{"compound": "InTeF7", "space_group": "#2", "method": "r²SCAN+rVV10", "interlayer sliding barrier [meV/Å^2]": 11.64, "sliding barrier ΔE_slide (larger value if there are two inequivalent gaps) [meV/Å^2]": 11.64}
{"compound": "YPaSe4", "space_group": "P2/m", "method": "r²SCAN+rVV10", "interlayer sliding barrier [meV/Å^2]": 1.29, "sliding barrier ΔE_slide (larger value if there are two inequivalent gaps) [meV/Å^2]": 1.29}